First-principles data

Calculations on the gas-phase reaction B(SiMe3)3 → B(SiMe3)2 + SiMe3 with PBE0-D3(BJ) yield a B-Si distance to the leaving ligand in the reactant of 2.011 Å, a total Wiberg-Mayer bond order to the leaving ligand of 0.94, a relaxed force constant of the bond that breaks of 196 N/m, a Bader charge on the leaving ligand in the reactant of 0.58 e and an electronic dissociation energy to unrelaxed fragments of 367 kJ/mol.
Calculations on the gas-phase reaction BH2(SiH3) → BH2 + SiH3 with PBE0-D3(BJ) yield a B-Si distance to the leaving ligand in the reactant of 2.008 Å, a total Wiberg-Mayer bond order to the leaving ligand of 1.03, a relaxed force constant of the bond that breaks of 208 N/m, a Bader charge on the leaving ligand in the reactant of 0.56 e and an electronic dissociation energy to unrelaxed fragments of 371 kJ/mol.